Simulation summary

crystal & space group & system & functional & remark & result \\
\hline
vanadium on Mo's site beside a vacancy of Te in free-standing monolayer 2H-MoTe2 & - & - & r2SCAN+rVV10 & not checked against measurements & formation energy when neutral (from bcc V, bcc Mo and solid Te) 2.53 eV \\
wz-GaN with a cation-site Fe concentration of 8.33% & - & stress-free, Ga44Fe4N48 SQS supercell, one configuration & r2SCAN+rVV10 & - & density 6.043 g/cm³; effective polar phonon frequency (perpendicular to c) 551 cm-1; effective polar phonon frequency (along c) 527 cm-1 \\
zinc-blende boron monophosphide & - & point defect Mg(B) & HSE06 hybrid DFT & not checked against measurements & lowest stable charge -1 e \\
H impurity at the bcc Mo Σ9 (114)[1-10] symmetric tilt GB & - & interstitial site, solute coverage 2.37 atoms/nm² & LAK + Landauer transport & the same calculation in r2SCAN missed its lab check on pure metals' clean boundaries; may not be converged & specific resistance added to the clean boundary's -0.033 fΩ m²; specific resistance 0.924 fΩ m²; mean electron reflection probability 52.2 %; Landauer conductance per area 0.5656 ×10¹⁵ S/m² \\
clean TiN (100) facet & - & reaction TiCl4 → TiCl3* + Cl* at a full inhibitor layer of bis(dimethylamino)dimethylsilane (bound by SiMe2(NMe2)2 → SiC4H12N* + C2H6N*; 1.1 per nm²), less one molecule per cell,, A = 1.78 nm², P = 10 Pa & transition-state theory on r2SCAN+rVV10 & not checked against measurements; its electronic state is in doubt; the product can fall back, so it assumes a further step that takes 1 s; with estimated vibrations & log10 of the net rate per site in s⁻¹, ignoring competing reactions (150 °C) -10.5; log10 of the net rate per site in s⁻¹, ignoring competing reactions (250 °C) -8.3; log10 of the net rate per site in s⁻¹, ignoring competing reactions (350 °C) -6.8 \\
ZnS & F-43m & Co on Zn's site at the intrinsic stacking fault on (111), charge 0 & PBEsol on r2SCAN geometries & not checked against measurements & segregation energy (on the site nearest the fault plane, negative if bound) 0.043 eV; segregation energy (on the lowest site near the fault, negative if bound) 0.002 eV \\
fcc Rh(111) / melt-quenched Ti3SiN4 (≈ 10 Å) / fcc Rh(111) trilayer & - & mean of 3 small samples, listed from the bottom up, close-packed rows parallel, the two leads aligned & r2SCAN meta-GGA & this method missed its lab check; a learned potential made the glass & rigid work of separation (at the weakest rigid cut) 3.70 J/m²; relaxed work of separation (at the weakest rigid cut) 3.00 J/m² \\
a Ge dangling bond (backed by three Ge) near the interface of GeO2 on Ge(001) & - & 0.9 Å into the Ge from interface 1, total charge +1, reaction: Ge-H + H on an anion → bare Ge + H2 & HSE06 hybrid DFT & one path at one site in one model; not checked against measurements & energy of the initial state relative to the neutral dangling bond alone, H2 in the gas and a hole at the valence edge of Ge -0.91 eV; energy of the final state relative to the neutral dangling bond alone, H2 in the gas and a hole at the valence edge of Ge 0.45 eV \\
a single Co adatom on one layer of pseudomorphic Pd on Ru(0001) & - & - & r2SCAN+rVV10 & the added element's arrangement is assumed & distance to the nearest Pd atom (at the easiest hop's saddle) 2.39 Å; height above the clean surface's outermost atom (at the easiest hop's saddle) 1.90 Å; Bader charge (at the easiest hop's saddle) 0.44 e; magnitude of its Hirshfeld spin moment (at the easiest hop's saddle) 2.50 μB \\
monoclinic HfO2 & P21/c & Sn on Hf's site next to a vacancy of O, on the O site with 3 Hf neighbours at a mean 2.08 Å, net spin 1 μB at charge +1 and 0 μB at charge 0 & DD-r2SCAN & one charge is never the lowest (negative U); such barriers missed their lab check, and real ones can be far lower & classical capture barrier from the configuration-coordinate curves (electron capture at charge +1) 0.99 eV; Marcus capture barrier (electron capture at charge +1) 0.64 eV \\
hydroxylated α-Al2O3(0001), with 15.3 bridging OH per nm² & - & P atom (bonded to 5 F, and to O of the surface) of intact adsorbed PF5, coverage 0.73 per nm² & PBEsol ΔSCF on r2SCAN+rVV10 geometries & not checked against measurements; at best metastable, as a reacted form is lower; a bond of the surface opens & core-level P 2p3/2 binding-energy shift (relative to P bonded to 5 F in gaseous PF5) -3.72 eV \\
β-Si3N4(0001) with 6.0 NH2 and 6.0 NH per nm² & - & C atom (bonded to 3 H and C; one of 8 alike) of intact adsorbed Ti(OiPr)4, coverage 0.67 per nm² & r2SCAN ΔSCF on r2SCAN+rVV10 geometries & not checked against measurements & core-level C 1s binding-energy shift (relative to C bonded to 3 H and C in gaseous Ti(OiPr)4) -1.22 eV; initial-state part of the C 1s shift (relative to C bonded to 3 H and C in gaseous Ti(OiPr)4) -0.55 eV; final-state (screening) part of the C 1s shift (relative to C bonded to 3 H and C in gaseous Ti(OiPr)4) -0.67 eV \\
CH2NC(CH3)NCH2* -> CH2NC(CH3)NCH* + H* on δ-Ni2Si(100) with Ni termination, in the b < a < c setting & - & - & optB88-vdW//rev-vdW-DF2 & the same calculation in rev-vdW-DF2 missed its lab check & activation barrier from the adsorbed reactant 0.99 eV \\
Al in place of one Ti atom 1.8 Å below the Si-terminated C54-TiSi2(111) surface & - & axes a < b < c & r2SCAN+rVV10 on rescaled rev-vdW-DF2 geometries & the same calculation in rev-vdW-DF2 missed its lab check on pure metals; the clean surface is partly reconstructed & substitution energy (Al taken from solid Al, Ti returned to solid Ti) 2.71 eV; segregation energy (from the like site 4.7 Å deep, negative if this site is favored) -0.41 eV \\
glassy Ga2O3 & - & Ga atom (bonded to 6 O at 1.91 to 2.30 Å), quenched, defect-free, sample ID 3 & r2SCAN meta-GGA & such values missed their lab check; a learned potential made the glass & quadrupole coupling C_Q of ⁷¹Ga 20.6 MHz; field-gradient asymmetry η 0.78 \\
dissociation of adsorbed SiHF3 into SiF3* and H* on Si-terminated t-WSi2(112) (tetragonal) & - & - & rev-vdW-DF2 & - & Si-H distance in the transition state (breaking bond) 1.61 Å; magnitude of the transition state's imaginary frequency (rigid slab) 168 cm-1; net Bader charge on the adsorbate in the transition state -0.28 e; zero-point correction to the forward barrier -0.08 eV \\
a-InGaZnO4 (6.9 OH/nm²) & - & surface Ga atom (bonded to 3 O, and to N of the adsorbate; 1.2 Å below the adsorbate-free surface's top heavy atom) beside the adsorbed product of the step O-Zr(NEtMe)3* + H2O → O-Zr(NEtMe)2(OH)* + HNEtMe (earlier: Zr(NEtMe)4 binds at O-H and loses NEtMe as HNEtMe), adsorption density 0.86 nm⁻² & HSE06 ΔSCF on r2SCAN+rVV10 geometries & its lab check passed, but had no case like this; one small patch, and a learned potential made the glass; the surface is metastable, as it has a lower form; the product may have lower forms & core-level Ga 2p3/2 binding-energy shift (relative to the substrate's own line) 0.34 eV \\
an isolated pair of neutral He and O atoms & - & lowest electronic state found, relative to the separate atoms & scalar-relativistic Hartree-Fock & not checked against measurements & interaction energy (0.6 Å apart) 19.09 eV; interaction energy (0.7 Å apart) 10.67 eV; interaction energy (0.8 Å apart) 7.003 eV; interaction energy (0.9 Å apart) 5.417 eV; interaction energy (1 Å apart) 4.688 eV; interaction energy (1.1 Å apart) 4.298 eV \\
bare Cu2O(111) & - & ordered monolayer of the thiol C6H6S (R-SH → RS* + H*, R = phenyl, H* on a surface anion), 4.84 molecules per nm², 3 per cell & BEEF-vdW on rev-vdW-DF2 geometries & this kind of calculation missed its lab check; such changes were mostly too negative; a non-stoichiometric surface may be more stable; the molecules pull a cation off the surface, and may etch it & change in work function on coating (the step in the vacuum level, with no band bending) -1.33 eV \\
isolated neutral S–Sb atom pair & - & lowest state found, E(AB) − E(A) − E(B) & scalar-relativistic r2SCAN & not checked against measurements & interaction energy (1.2 Å apart) 60.60 eV; interaction energy (1.3 Å apart) 39.91 eV; interaction energy (1.4 Å apart) 25.27 eV; interaction energy (1.5 Å apart) 15.00 eV; interaction energy (1.6 Å apart) 7.938 eV; interaction energy (1.8 Å apart) 0.128 eV \\
single H trapped at an O vacancy in amorphous In–Ga–O with an In:Ga cation ratio of 3:1 & - & q = -1, d(H–In) = 1.97, 2.01, 2.40 Å, shortest d(H–O) = 2.60 Å & r2SCAN meta-GGA & a learned potential made the glass; this method's wavenumbers just missed their lab check & highest harmonic wavenumber of H 1191 cm-1; Bader charge of H -0.52 e \\
abstraction RhCl3(g) + CH3(g) → RhCl2(g) + CH3Cl(g) & - & - & CCSD(T)//ωB97X-D3(BJ) & the same calculation in ωB97M-V missed its lab check on transition metals' reaction enthalpies; a ground state's spin is unsure; a large T1 diagnostic & reaction enthalpy at 298 K -145.4 kJ/mol \\
GaF3(01-12) with an extra GaF3 formula unit & - & reaction Ga* + 3 F* + HCl(g) → GaF2Cl(g) + HF(g) at the added Ga atom (originally bonded to 6 F), 2.01 nm² surface cell & r2SCAN+rVV10 & this method missed its lab check on which materials etch & overall reaction energy per atom removed 2.58 eV \\
pristine (101) facet of anatase TiO2 & - & Cl atom (in Cl3MoO; bonded to Mo; Cl-Mo 2.29 Å) of reacted MoOCl4 (split into Cl3MoO (on O and Ti) and Cl (on Ti)), adsorption density 0.86 nm⁻² & r2SCAN ΔSCF on r2SCAN+rVV10 geometries & not checked against measurements; other products may be lower & core-level Cl 2p3/2 binding-energy shift (relative to Cl bonded to Mo in gaseous MoOCl4) -1.62 eV; initial-state part of the Cl 2p3/2 shift (relative to Cl bonded to Mo in gaseous MoOCl4) -0.48 eV; final-state (screening) part of the Cl 2p3/2 shift (relative to Cl bonded to Mo in gaseous MoOCl4) -1.14 eV \\